We ran r2SCAN meta-GGA on orthorhombic ZnLaSi (#47) and found that its D(E) averaged from about 0.2 eV below to about 0.2 eV above E_F is 0.588 states/eV per atom, its free-carrier plasma energy averaged over all directions is 3.187 eV and its (ρλ)_avg over directions is 18.58 10⁻¹⁶ Ω m².

We ran optB88-vdW on orthorhombic Pt2Mo (#71) and found that its D(E) averaged from about 0.2 eV below to about 0.2 eV above E_F is 0.658 states/eV per atom and its average Fermi velocity is 5.023 10⁵ m/s.

We ran r2SCAN meta-GGA on orthorhombic ZnSrBaGe (#38) and found that its D(E) averaged from about 0.2 eV below to about 0.2 eV above E_F is 0.577 states/eV per atom, its average Fermi velocity is 2.103 10⁵ m/s, its free-carrier plasma energy averaged over all directions is 1.513 eV and its (ρλ)_avg over directions is 55.45 10⁻¹⁶ Ω m².

When cubic ZnNaCs2F6 (#225) is calculated with vdW-DF-C09 (remark: doubtful: the average over energy may be far from the value at the Fermi level itself, and can even change the other way), the D(E) averaged from about 0.2 eV below to about 0.2 eV above E_F is 1.486 states/eV per atom.

We ran DFT (PBEsol) on Ru6ZnSi (P4/mmm) and found that its D(E) averaged from about 0.2 eV below to about 0.2 eV above E_F is 1.080 states/eV per atom, its Voigt–Reuss–Hill shear modulus is 103.8 GPa, its E_Hill is 277.8 GPa, its elastic stiffness coefficient c11 is 385.7 GPa, its elastic stiffness coefficient c12 is 250.2 GPa and its elastic stiffness coefficient c13 is 224.1 GPa.

We ran DFT (PBEsol) on trigonal Sn2Ni2ScLa (#164) (strained +1.5% in shear between [11-20] and [0001]) and found that its D(E) averaged from about 0.2 eV below to about 0.2 eV above E_F is 0.491 states/eV per atom, its elastic strain energy is 0.704 meV atom⁻¹ and its tangential stress is 0.742 GPa.

We ran OFR2 on tetragonal IrRuBaAs2 (#119) and found that its D(E) averaged from about 0.2 eV below to about 0.2 eV above E_F is 0.447 states/eV per atom.

When trigonal AlFe2Si2 (#164) is calculated with r2SCAN+rVV10, the D(E) averaged from about 0.2 eV below to about 0.2 eV above E_F is 0.849 states/eV per atom.

We ran optPBE-vdW on tetragonal In5CuCa (#123) and found that its D(E) averaged from about 0.2 eV below to about 0.2 eV above E_F is 0.443 states/eV per atom.

We ran HSE06 hybrid DFT on hexagonal PdTaGe (#187) and found that its D(E) averaged from about 0.2 eV below to about 0.2 eV above E_F is 0.563 states/eV per atom.

When cubic Rh2MgSi (#225) is calculated with DFT (PBEsol), the D(E) averaged from about 0.2 eV below to about 0.2 eV above E_F is 0.343 states/eV per atom, the average Fermi velocity is 4.427 10⁵ m/s, the Voigt–Reuss–Hill shear modulus is 78.80 GPa, the E_Hill is 209.1 GPa, the elastic stiffness coefficient c11 is 295.2 GPa and the elastic stiffness coefficient c12 is 154.5 GPa.

We ran r2SCAN meta-GGA on ScAg5Si (P4/mmm) (on the lattice of ScPt5Si) and found that its D(E) averaged from about 0.2 eV below to about 0.2 eV above E_F is 0.518 states/eV per atom.

We ran HSE06 hybrid DFT on rhombohedral YSr2 (#166) and found that its D(E) averaged from about 0.2 eV below to about 0.2 eV above E_F is 1.733 states/eV per atom and its average Fermi velocity is 2.085 10⁵ m/s.

We ran HSE06 hybrid DFT on tetragonal NbTi2Si2 (#127) (uniaxially strained by +3% along [110]) and found that its D(E) averaged from about 0.2 eV below to about 0.2 eV above E_F is 0.339 states/eV per atom, its elastic strain energy is 12.14 meV atom⁻¹ and its applied uniaxial stress (σ > 0 for tension) is 8.345 GPa.

We ran MS-B86bl on tetragonal SnPtPd2 (#123) (under biaxial strain of -1.5% in the (001) plane) (remark: doubtful: the average over energy may be far from the value at the Fermi level itself, and can even change the other way) and found that its D(E) averaged from about 0.2 eV below to about 0.2 eV above E_F is 0.306 states/eV per atom.

We ran DFT (PBEsol) on hexagonal Ag3Ru (#187) and found that its D(E) averaged from about 0.2 eV below to about 0.2 eV above E_F is 0.772 states/eV per atom, its spin polarization around the Fermi energy is 3.34 %, its Voigt–Reuss–Hill shear modulus is 51.47 GPa, its E_Hill is 139.1 GPa, its elastic stiffness coefficient c11 is 258.1 GPa and its elastic stiffness coefficient c12 is 140.5 GPa.

When Sn2Si7C (R3m) (-1.5% biaxial strain in the (0001) plane) is calculated with DFT-LDA, the D(E) averaged from about 0.2 eV below to about 0.2 eV above E_F is 0.117 states/eV per atom, the elastic strain energy is 5.142 meV atom⁻¹ and the mean biaxial stress (tension positive) is -2.799 GPa.

We ran mBEEF on tetragonal Ga2MoTi3 (#123) and found that its D(E) averaged from about 0.2 eV below to about 0.2 eV above E_F is 0.565 states/eV per atom.

When AgCu2Br4 (I-4) is calculated with HSE06 hybrid DFT, the D(E) averaged from about 0.2 eV below to about 0.2 eV above E_F is 0.756 states/eV per atom.

When orthorhombic GaZn2AuBa (#44) (external pressure of 2 GPa) is calculated with r2SCAN+SOC, the D(E) averaged from about 0.2 eV below to about 0.2 eV above E_F is 0.477 states/eV per atom.

We ran rev-vdW-DF2 on tetragonal zirconium monosulfide (#129) (under biaxial strain of -0.8% in the (110) plane) and found that its D(E) averaged from about 0.2 eV below to about 0.2 eV above E_F is 0.665 states/eV per atom, its elastic strain energy is 2.409 meV atom⁻¹ and its mean biaxial stress (tension positive) is -2.806 GPa.

We ran DFT (PBEsol) on tetragonal Ga3Fe4 (#139) and found that its D(E) averaged from about 0.2 eV below to about 0.2 eV above E_F is 0.516 states/eV per atom, its spin polarization around the Fermi energy is -8.09 %, its Voigt–Reuss–Hill shear modulus is 60.37 GPa, its E_Hill is 160.0 GPa, its elastic stiffness coefficient c11 is 190.5 GPa and its elastic stiffness coefficient c12 is 139.9 GPa.

When AuSb (Cmcm) is calculated with DFT-LDA, the D(E) averaged from about 0.2 eV below to about 0.2 eV above E_F is 0.387 states/eV per atom and the average Fermi velocity is 7.957 10⁵ m/s.

When rhombohedral InZnAuBa (#160) is calculated with r2SCAN+rVV10, the D(E) averaged from about 0.2 eV below to about 0.2 eV above E_F is 0.730 states/eV per atom and the average Fermi velocity is 3.950 10⁵ m/s.

When tetragonal In2AuTi (#123) (uniaxially strained by -1.2% along [001]) is calculated with WC, the D(E) averaged from about 0.2 eV below to about 0.2 eV above E_F is 0.541 states/eV per atom and the average Fermi velocity is 4.321 10⁵ m/s.

We ran LDA (VWN)+SOC on 1T-TaS2 (P-3m1) (+2.4% biaxial strain in the (0001) plane, other dimensions held) and found that its D(E) averaged from about 0.2 eV below to about 0.2 eV above E_F is 0.621 states/eV per atom and its average Fermi velocity is 4.501 10⁵ m/s.

When orthorhombic LiAg5 (#47) is calculated with HSE06 hybrid DFT, the D(E) averaged from about 0.2 eV below to about 0.2 eV above E_F is 0.220 states/eV per atom.

We ran DFT (PBEsol) on orthorhombic Zr2NbC (#63) and found that its D(E) averaged from about 0.2 eV below to about 0.2 eV above E_F is 0.836 states/eV per atom.

When VTi2SiC4 (P3m1) (-0.5% uniaxial strain along [11-20]) is calculated with r2SCAN meta-GGA, the D(E) averaged from about 0.2 eV below to about 0.2 eV above E_F is 0.321 states/eV per atom, the elastic strain energy is 0.221 meV atom⁻¹ and the applied uniaxial stress (σ > 0 for tension) is -1.205 GPa.

We ran LAK on trigonal WTaSiC3 (#156) and found that its D(E) averaged from about 0.2 eV below to about 0.2 eV above E_F is 0.332 states/eV per atom.

When cubic Co2LiSi (#225) is calculated with mBEEF, the D(E) averaged from about 0.2 eV below to about 0.2 eV above E_F is 0.322 states/eV per atom and the average Fermi velocity is 6.349 10⁵ m/s.

When cubic ordered Sn0.875Si0.125 (#215) is calculated with DFT (PBEsol), the D(E) averaged from about 0.2 eV below to about 0.2 eV above E_F is 0.059 states/eV per atom.